Formula	Symmetry	System	Theory	Remark	Result
Zr-substituted rutile TiO2 (1 Zr_Ti per 8-f.u. cell)	-	(110) film at +2% biaxial strain, space group Cm, the ideal rutile cell's axes a ≤ b, single domain at 0 K and fixed strain	DFT-LDA	the same calculation in r2SCAN+rVV10 missed its lab check; functionals disagree on how polar it is; for one orientation of the dopants; the cell is polar, so this may be a frozen ferroelectric's response; its symmetry isn't settled; undoped rutile TiO2 comes out much too soft	mean static permittivity 1070; static permittivity normal to the film 89.4; static permittivity along a 461; static permittivity along b 461; static permittivity along c 2290
amorphous InGaZnO4 surface with an OH density of 6.9 nm⁻²	-	etch step HF(g) → F (on 1 Ga) + H (on 1 O) (HF splitting its H-F bond, starting over Ga and O), 1.16 nm² slab cell	transition-state theory on HSE06-D3(BJ)//r²SCAN+rVV10	not checked against measurements; one patch of a glass that a learned potential made; the surface is metastable, as it has a lower form	log10 of the rate of crossing the barrier in s⁻¹ (from the gas at 1 Torr, per free site, 600 °C) 4.9; log10 of the rate constant of crossing the barrier in s⁻¹ (from the adsorbed state, 25 °C) 6.8; log10 of the rate constant of crossing the barrier in s⁻¹ (from the adsorbed state, 250 °C) 9.3; log10 of the rate constant of crossing the barrier in s⁻¹ (from the adsorbed state, 600 °C) 10.7
β-Si3N4(0001) with 6.0 NH2 and 6.0 NH per nm²	-	band of the Si-N stretch of NH2 bonded to Si (mixed with the bend of CH bonded to two C and Hf; motion of the slab's own bonds; one mode per cell) at the reacting site after the step N-H* + Hf(MeCp)2Me(OMe) → N-Hf(MeCp)2(OMe)* + CH4, 1.5 nm² cell	GGA-PBEsol	not checked against measurements; the product may have lower forms	infrared intensity (per cell, field normal to the surface) 1.6 km/mol
the gas-phase reaction Al(CH3)ClI → AlClI + CH3	-	-	RPBE//PBE0-D3(BJ)	not checked against measurements	reaction enthalpy at 298 K 298.3 kJ/mol
dissociation of adsorbed BHBr into adsorbed BH and Br on Mo(321)	-	-	optB88-vdW//rev-vdW-DF2	the same calculation in rev-vdW-DF2 missed its lab check	activation barrier from the adsorbed reactant 0.11 eV
gas-phase reaction [VPh4]2 → 2 VPh4	-	-	r²SCAN-D4//PBE0-D3(BJ)	not checked against measurements; a ground state's spin is unsure; the dimer is a loose pair	dissociation enthalpy at 298 K 58.1 kJ/mol
Sb3 cluster adsorbed on the clean (-111) surface of monoclinic HfO2	-	lowest-energy flat-lying configuration	r²SCAN+rVV10	-	shortest Sb-Sb distance within the cluster 2.75 Å; shortest distance to a surface O atom 2.06 Å; net Bader charge on the cluster 0.12 e; net Hirshfeld spin moment on the cluster 0.7 μB; adhesion energy against the free cluster frozen in this shape (positive if bound) 2.17 eV
amorphous mixed oxide of indium, gallium and zinc in the atomic proportions 3:1:2	-	H atom (neighbours Ga at 1.68 Å (which has 4 O), In at 1.90 Å (5 O), Zn at 2.16 Å (4 O); nearest O at 2.41 and 2.44 Å) at interstitial H (charge -1; as H on metal; nearest metals Ga at 1.7 Å, In at 1.9 Å, Zn at 2.2 Å, Ga at 3.0 Å and In at 3.4 Å)	HSE06 on r²SCAN geometries	such values missed their lab check, which had only other elements; a learned potential made the glass; the structure isn't a minimum in HSE06; usually not the lowest form at this charge	quadrupole coupling C_Q of ²H 0.079 MHz; field-gradient asymmetry η 0.28
adlayer of SiH3 on the Si-terminated (011) surface of MnP-type RhSi (lattice parameters b < a < c)	-	slab cell with a surface area of 1.58 nm²	r²SCAN+rVV10//rev-vdW-DF2	not checked against measurements; at best metastable in rev-vdW-DF2	mean formation energy per adsorbate (0.6 per nm², against SiH4(g) and H2(g)) -1.26 eV; mean formation energy per adsorbate (8.2 per nm², against SiH4(g) and H2(g)) -0.71 eV; mean formation energy per adsorbate (8.8 per nm², against SiH4(g) and H2(g)) -0.63 eV
wz-Ga0.75Sc0.25N with a cation-site La concentration of 12.5%	-	zero stress, one Ga30Sc12La6N48 SQS supercell, best unconstrained minimum-energy path found for switching 48 f.u.	HSE06 on r²SCAN+rVV10 geometries	-	calculated band gap (at the transition state) 3.0 eV
amorphous mixed oxide of indium, gallium and zinc in the atomic proportions 5:1:3	-	O atom (bonded to 1 In, 1 Ga and 1 Zn; 3.22 Å from the defect) at an O vacancy (charge +2; the missing O was bonded to 2 In, 1 Ga and 1 Zn; nearest metals In at 2.3 Å, In at 2.3 Å, Zn at 2.5 Å, Ga at 2.9 Å and In at 3.3 Å)	r2SCAN meta-GGA	not checked against measurements; a learned potential made the glass; the structure isn't a minimum in HSE06; includes a lasting rearrangement of the glass; without the cell's charged background, about 0.2 eV higher per unit of positive charge; with the core hole its sign may differ	initial-state O 1s binding-energy shift (relative to its element's mean in the defect-free film) -0.04 eV; initial-state O 1s binding-energy shift (relative to the same atom without the defect) -0.04 eV
surface reaction SiClF3(a) → SiClF2(a) + F(a) on the Si termination of hexagonal MoSi2(10-11)	-	-	harmonic transition-state theory on r²SCAN+rVV10//rev-vdW-DF2	the same calculation in rev-vdW-DF2 missed its lab check on barriers	log10 of the forward rate constant in s⁻¹ (200 °C) 1.2; log10 of the forward rate constant in s⁻¹ (300 °C) 3.1; log10 of the forward rate constant in s⁻¹ (400 °C) 4.4; log10 of the backward rate constant in s⁻¹ (300 °C, per site at unit coverages) 0.8; log10 of the reaction probability per collision from the gas (300 °C) -10.2
gaseous SiMe(OMe)2⁺	-	singlet, cation of: dimethoxo(methyl)silicon	ωB97X-D3(BJ)	-	zero-point energy 3.367 eV
indium metal	I4/mmm	cleavage fracture on (001) planes, body-centred tetragonal structure, cut between atomic planes 2.52 Å apart	r2SCAN meta-GGA	in r2SCAN the structure is unstable, or nearly so, even before it's strained	rigid separation energy (at a rigid opening of 1.05 Å) 0.323 J/m²; rigid separation energy (at a rigid opening of 1.4 Å) 0.432 J/m²; rigid separation energy (at a rigid opening of 1.9 Å) 0.548 J/m²; rigid separation energy (at a rigid opening of 2.6 Å) 0.642 J/m²; rigid separation energy (at a rigid opening of 3.6 Å) 0.695 J/m²; rigid separation energy (rigidly separated, far apart) 0.714 J/m²
CH3C* → CH3* + C* on the Ni-terminated δ-Ni2Si(100) surface (b < a < c)	-	-	optB88-vdW//rev-vdW-DF2	not checked against measurements	reaction energy (each species adsorbed separately) 0.75 eV
H interstitial in amorphous In-Ga-Zn-O (In:Ga:Zn = 3:1:1)	-	averaged across sites	DD-PBE0	a learned potential made the glass; not checked against measurements; in r2SCAN it would probably ionise first at some sites	lowest single-hop barrier (charge -1, H moves among the metals) 0.76 eV
amorphous mixed oxide of indium, gallium and zinc in the atomic proportions 4:2:3	-	O atom (bonded to 2 In and 2 Zn; 3.70 Å from the defect) at an O vacancy holding two H (charge 0; as two H on metals; the missing O was bonded to 3 In and 1 Zn; nearest metals Zn at 2.1 Å, In at 2.2 Å, In at 2.3 Å, In at 2.5 Å and Zn at 3.1 Å)	LAK on r²SCAN geometries	such values missed their lab check; a learned potential made the glass	quadrupole coupling C_Q of ¹⁷O 3.05 MHz
t-ZrO2 (space group P42/nmc) with 3.12% Sn on cation sites and 3.12% uncompensated V_O per O site	-	fully relaxed Zr31SnO62 supercell, one special quasi-random structure	HSE06 on r²SCAN+rVV10 geometries	not checked against measurements	calculated band gap (counting any defect levels) 2.3 eV
dissociation of adsorbed NH2N into adsorbed NH2 and N on Cu(111)	-	-	RPBE//rev-vdW-DF2	not checked against measurements	reaction energy (each species adsorbed separately) 0.19 eV
interstitial O in amorphous In-Ga-Zn oxide (In:Ga:Zn = 1:2:1)	-	at a site where it rests at charge 0 as a peroxide ion, with O bonded to Zn at 2.00 Å, Zn at 2.03 Å, Zn at 2.14 Å, and O bonded to Ga at 2.03 Å	DD-PBE0	a learned potential made the glass; not checked against measurements, and a related check on crystals missed; one site in one model	transition level below conduction band (0/-2) 1.51 eV; transition level above valence band (0/-2) 2.37 eV
reaction Rh(EtCp)(CO)2(g) + 37/4 O2(g) → Rh(s) + 7 CO2(g) + 2 CO(g) + 9/2 H2O(g)	-	-	ωB97M-V with measured sublimation enthalpies	this method missed its lab check	reaction enthalpy at 298 K -39.38 eV
sapphire (aluminium oxide)	-	P substituting for Al (P(Al)), charge -3, spin 1/2, about C1 symmetry, nucleus: O with 3 Al at 1.78 to 1.92 Å and 1 P at 1.94 Å, 1.94 Å from the atom with the most spin	r²SCAN on HSE06 geometries	this charge is never the stable one; in a test radical the isotropic part was over 25% off the all-electron value	isotropic ¹⁷O hyperfine coupling a -31.3 MHz; axial ¹⁷O hyperfine coupling b (A∥ = a + 2b) -8.88 MHz
vacant O site in amorphous Ga–Zn oxide (Ga:Zn = 1:2)	-	156-atom supercell, sample 5	DD-PBE0 + transition-state theory with r²SCAN prefactors	a learned potential made the glass; not checked against measurements	log10 of the defect's diffusivity in cm²/s (charge +2, at 100 °C) -21.9; log10 of the defect's diffusivity in cm²/s (charge +2, at 200 °C) -17.2; log10 of the defect's diffusivity in cm²/s (charge +2, at 300 °C) -14.1; log10 of the defect's diffusivity in cm²/s (charge +2, at 400 °C) -11.9
clean TiN(100)	-	reaction [C4H9S]* + MoF6 → F* + [C4H9S]MoF5* at a full inhibitor layer of butanethiol (bound by BuSH → C4H9S* + ½ H2; 5.6 per nm²), lateral cell area 1.78 nm², under 10 Pa of gas	transition-state theory on r²SCAN+rVV10	not checked against measurements; from a constrained structure, not a true saddle; the reference layer relaxed to a lower form; the top may be a constrained point on the way into the layer; with estimated vibrations	log10 of the reaction probability per collision (400 °C) -9.7